[r2SCAN] Sr5Ga5Si (P-6m2): compression modulus = 41 GPa
[r2SCAN] Ba5Ga5Sn (P-6m2): compression modulus = 31 GPa
[r2SCAN] LaYAg (I4mm): principal EFG component Vzz at the Ag site = -4.86 ×10²¹ V/m², silver electric field gradient (EFG) asymmetry parameter = 0.00
[r2SCAN] Sr2Pd4Ga3Si (P-4m2): cell volume per atom = 20 Å^3/atom